Li2RhOsO6 (R3) by DFT-r2SCAN => formation energy per atom -1.4 eV per atom
SrEu(OH)2I2 (Cm) by r2SCAN shifted to the HSE06 gap => n at 589 nm along the indicatrix axis 7° from the crystallographic c axis 1.83, RI at 589 nm (along b) 1.84, refractive index n for 589 nm light polarised nearly normal to the b–c plane 1.86